At the RPBE-D3//r2SCAN+rVV10 level, O2 on hydroxylated β-Ga2O3(010) with 5.8 μ1-OH and 5.8 bridging OH per nm² (intact molecule, surface coverage 0.73 nm^-2) (remark: not checked against measurements) shows an adsorption energy (negative if bound) of -0.11 eV.
According to LAK on r2SCAN geometries, an O atom (bonded to 2 In, 1 Ga and 1 Zn; 2.87 Å from the defect) at an O vacancy holding two H (charge +2; as one H on metal and a hydroxyl; the missing O was bonded to 2 Ga and 1 Zn; nearest metals Ga at 1.9 Å, Ga at 1.9 Å, Zn at 2.6 Å, In at 3.6 Å and Ga at 3.8 Å) in a-InGaZnO4 (low density, 5.24 g/cc) (remark: such values missed their lab check; a learned potential made the glass) has a quadrupole coupling C_Q of ¹⁷O of -2.31 MHz.
According to optB88-vdW//r2SCAN+rVV10, the reaction C6H6N* + NH3 → aniline + NH2* at a full inhibitor layer of aniline (bound by aniline → C6H6N* + ½ H2; 2.0 per nm²) on clean W(110) (1.48 nm² supercell) (remark: r2SCAN+rVV10 missed its lab check on layers' densities and losses; a higher saddle may lie on the way; the reference surface relaxed to a lower form) has an activation barrier (from the adsorbed state) of 0.64 eV and a transition-state energy (relative to the separated reactants) of -0.06 eV.
According to rev-vdW-DF2, gaseous C7H12Cl3N3Si (SMILES Cl[Si-]1(Cl)(Cl)N2CCC[N+]3=C2N1CCC3) (from the crystal with space group P21/c, 4 formula units per primitive cell) has a dipole moment of 9.72 D, a mean Si-Cl bond length of 2.107 Å and a mean Si-N bond length of 1.886 Å.
At the r2SCAN+rVV10 level, the reaction Si-C + NH3 → Si-NH2 + H-C of one molecule with one Si-C bond in H-containing amorphous SiBCN (8 at.% H, simulated as Si28B24N54C8H10) (1.93 Å bond selected for a low-energy activated complex, first shell of 3 N and 1 C for the attacked Si, 2 B and 2 Si for the leaving C, Si–C–neighbor angles 95°, 112°, 129°) (remark: the glass is a bond-switching model; this glass's gap and easiest reactions may be those of defects) shows a zero-point correction to the energy of the molecule beside the bond before it reacts (relative to the free gas and the empty glass) of 0.15 eV, a zero-point correction to the transition-state energy (relative to the free gas and the empty glass) of 0.08 eV and a zero-point correction to the reaction energy (from the free gas and the empty glass) of 0.11 eV.
At the r2SCAN+rVV10 level, the reaction MoOF4 → MoOF3* + F* (opening one of the surface's Si-N bonds) on a-Si3N4 with an areal density of 4.3 per nm² for NH2 and 4.3 per nm² for NH (1.16 nm² supercell) (remark: its edge-sharing tetrahedra may be unusually reactive; one patch of a glass that a learned potential made; the slab has a lower form) shows a length of the new Mo-N bond in the product of 1.90 Å and a length of the new F-Si bond in the product of 1.63 Å.
At the ωB97M-V//r2SCAN+rVV10 level, the reaction O-H* + HfCp(NMe2)3 → O-Hf(C5H5)(NMe2)2* + HNMe2 (HfCp(NMe2)3 = (cyclopentadienyl)tris(dimethylamido)hafnium) at a full inhibitor layer of 2,2,6,6-tetramethyl-3,5-heptanedione (enol) (bound by Hthd + OH* → C11H19O2* + H2O; 1.7 per nm²) on OH-terminated amorphous HfO2 (6.7 OH nm⁻²) (1.19 nm² supercell) (remark: not checked against measurements; from a constrained structure, not a true saddle; one patch of a glass that a learned potential made) shows a transition-state energy (relative to the separated reactants) of 3.49 eV, an activation barrier (from the adsorbed state) of 4.38 eV and a shift of the transition-state energy by the inhibitor (inhibited less uninhibited surface, each at its best site) of 5.30 eV.
According to r²SCAN, an ordered alloy with Al on 1 of 8 Ga sites in GaN (P63mc) (wurtzite structure, neutral Ga7AlN8 cell of symmetry P3m1, in shear on (10-10) along [-12-10], other stresses relaxed) has a strain energy (at 21% shear strain) of 162.0 meV/atom, a strain energy (at 24.5% shear strain) of 211.7 meV/atom, a strain energy (at 28% shear strain) of 263.5 meV/atom and a strain energy (at 31.5% shear strain) of 314.7 meV/atom.
At the PBEsol ΔSCF on r2SCAN+rVV10 geometries level, a C atom (bonded to 2 H, N and C; one of 2 alike) of intact adsorbed SiMe3(NEt2) on Ru(0001) with one hcp-bound O atom per four top-layer Ru atoms (2×2 periodicity) (adsorbed at an areal density of 0.99/nm²) (remark: its lab check passed, but had no case like this) shows a core-level C 1s binding energy (from the Fermi level, calibrated to one measured line) of 285.23 eV.
At the r2SCAN on r2SCAN+rVV10 geometries level, a Cl atom (bonded to Zr, and to Al of the surface; one of 4 alike) of intact adsorbed ZrCl4 on pristine AlN(10-10) (adsorbed at an areal density of 1.08/nm²) shows a Bader charge of Cl (ground state) of -0.77 e, a Bader charge of Cl (with the core hole, counting its charge) of -0.03 e, an adsorbate's gain of Bader electrons with the core hole (which overstates the charge transfer) of 0.22 and a range of the initial-state Cl 2p3/2 shifts over the like atoms (highest less lowest) of 0.13 eV.
At the HISS level, Al2O3/Ge(001) interface with a nearby oxygen vacancy (0.4 Å into the amorphous Al2O3 from interface 1, the upper (001) face of Ge against Al2O3, total charge 0, reaction: among the atoms of the O vacancy + H2, a step that breaks Ge-H, Ge-H and Al-O and forms Ge-H, Ge-H, Ge-O, O-Al, Al-O and Al-H) (remark: one path at one site in one model; not checked against measurements) shows an energy of the initial state relative to the neutral site alone and H2 in the gas of 0.36 eV and an energy of the final state relative to the neutral site alone and H2 in the gas of 1.11 eV.
According to PBEsol + transition-state theory with r2SCAN vibrations, a single Si adatom on the Si-terminated (111) surface of C54-TiSi2 (ideal cut, with a the shortest axis and c the longest) (remark: the same calculation in r2SCAN missed its lab check on pure metals' adatoms; another, rearranged cut of this plane is lower; the path runs obliquely to this direction) has a log10 of the defect's own diffusion coefficient in cm²/s at 300 °C (across [-110]) of -6.4, a log10 of the surface mass-transport diffusivity δD in cm³/s at 100 °C (across [-110], stoichiometric crystal) of -22.1, a log10 of the surface mass-transport diffusivity δD in cm³/s at 300 °C (across [-110], stoichiometric crystal) of -17.9 and a log10 of the surface mass-transport diffusivity δD in cm³/s at 400 °C (across [-110], stoichiometric crystal) of -16.7.
According to CCSD(T)//ωB97X-D3(BJ), the reaction CHFI2(g) → CHFI(g) + I(g) (remark: not checked against measurements) has a bond dissociation energy at 0 K of 2.05 eV.
According to r2SCAN+rVV10, SiH2I2 adsorbed on hydroxylated monoclinic ZrO2(-111), with 4.5 bridging OH per nm² (coverage 0.75 per nm², intact) (remark: at best metastable, as a reacted form is lower in r2SCAN+rVV10; a bond of the surface opens) has a net Bader charge on the adsorbate of 0.18 e and a vacuum level shift on adsorption of 1.29 eV.
At the r2SCAN+rVV10 level, the reaction Si-O + H2 → Si-H + H-O of one molecule with one Si-O bond in glassy SiO2 (host alone without the guest molecule, one representative 1.62 Å bond in a 139° Si–O–Si linkage, with 4 O ligands on the Si to be attacked and 2 Si on the leaving O) (remark: a learned potential made the glass) shows a Bader charge of the attacked Si of 3.26 e and a Bader charge of the leaving O of -1.64 e.
At the r²SCAN level, interstitial Cd in diamond cubic Si (Fd-3m) (net spin 0 μB at charge +2 and 1 μB at charge +1) (remark: one charge is never the lowest (negative U); such energies were too low in their lab check) shows a vertical emission energy if radiative (electron capture at charge +2) of 0.48 eV, a vertical photoionization energy (electron release from charge +1) of 0.50 eV, a vertical emission energy if radiative (hole capture at charge +1) of 0.27 eV and a vertical photoionization energy (hole release from charge +2) of 0.29 eV.